Mo1 Sn1 Te8 Zr2 (P2/m)
functional: vdW-DF
remark: not the ground state
magnetic moment per atom: 0.07 Bohr magnetons per atom

GeFe2O4 (Fd-3m)
functional: PW91
magnetic moment per atom: 1.14 Bohr magnetons per atom

Mo1 O10 V1 W2 (Cm)
functional: HSE03
magnetic moment per atom: 0.16 Bohr magnetons per atom

α-ferrous sulfate
functional: PBE+U
magnetic moment per atom: 0.67 Bohr magnetons per atom